First-principles data

The (10-10) surface of TaCrGe in P-62m (17.4 Å film) was studied in DFT (PBEsol), where its average distance from each atom to its closest neighbor equals 2.489 Å, its slab thickness between the outermost nuclei equals 15.95 Å and its closest atom–atom distance equals 2.355 Å. Within r2SCAN+D3(BJ), a freestanding sheet of scandium monochloride (ScCl) in R3̄m, No. 166 (2 monolayers) is found to have an average distance from each atom to its closest neighbor of 2.569 Å, a separation of the outermost nuclei along the surface normal of 14.49 Å and an average interlayer spacing of 8.770 Å. A (001) slab of FeCo₆Ni₂ (~10 Å thick, indexed on the ordered crystal's axes, outermost Co replaced by Mn) was studied in DFT (PBEsol), where its average distance from each atom to its closest neighbor equals 2.418 Å, its separation of the outermost nuclei along the surface normal equals 8.983 Å and its nearest-neighbor distance between a substituted site and the rest of the film equals 2.381 Å. The (112̄0) facet of Ni₃Ag₃Sn₂ in R3̄m, No. 166 (d_slab = 4.3 Å) was studied in r2SCAN meta-GGA, where its average distance from each atom to its closest neighbor equals 2.519 Å, its slab thickness between the outermost nuclei equals 2.662 Å and its closest atom–atom distance equals 2.277 Å. The (112̄0) facet of SrMg₅P₄ in P3̄m1, No. 164 (d_slab = 6.3 Å) was studied in HSE06 hybrid DFT, where its average distance from each atom to its closest neighbor equals 2.592 Å, its slab thickness between the outermost nuclei equals 4.464 Å and its closest atom–atom distance equals 2.481 Å. Within r2SCAN meta-GGA, the (112̄0) facet of Hf₆InN in R3̄, No. 148 (d_slab = 4.2 Å) is found to have an average distance from each atom to its closest neighbor of 2.255 Å, a slab thickness between the outermost nuclei of 3.239 Å and a closest atom–atom distance of 2.072 Å. Within r2SCAN meta-GGA, the (100) facet of BaAu₂GaSi in P4/nmm, No. 129 (d_slab = 6.8 Å) is found to have an average distance from each atom to its closest neighbor of 2.680 Å, a slab thickness between the outermost nuclei of 5.165 Å and a closest atom–atom distance of 2.428 Å. Within r2SCAN meta-GGA, the (001) facet of Au₅Ag₆Zn in Immm, No. 71 (d_slab = 18.1 Å) is found to have an average distance from each atom to its closest neighbor of 2.823 Å, a slab thickness between the outermost nuclei of 16.26 Å and a closest atom–atom distance of 2.704 Å. The (10-10) surface of Ti6ZnAs2 in P-62m (17.8 Å film) was studied in r2SCAN meta-GGA, where its average distance from each atom to its closest neighbor equals 2.580 Å, its slab thickness between the outermost nuclei equals 16.23 Å and its closest atom–atom distance equals 2.484 Å. The (101) facet of AgSn in I4/m, No. 87 (d_slab = 8.9 Å) was studied in r2SCAN meta-GGA, where its average distance from each atom to its closest neighbor equals 2.854 Å, its slab thickness between the outermost nuclei equals 7.784 Å and its closest atom–atom distance equals 2.795 Å. The (101) facet of Ir₈Pt in I4/mmm, No. 139 (d_slab = 13.9 Å) was studied in r2SCAN meta-GGA, where its average distance from each atom to its closest neighbor equals 2.628 Å, its slab thickness between the outermost nuclei equals 12.38 Å and its closest atom–atom distance equals 2.561 Å. The (101̄0) facet of bismuth (Bi) in P6₃/mmc, No. 194 (d_slab = 9.3 Å) was studied in r2SCAN meta-GGA, where its average distance from each atom to its closest neighbor equals 2.993 Å, its slab thickness between the outermost nuclei equals 6.196 Å and its closest atom–atom distance equals 2.910 Å.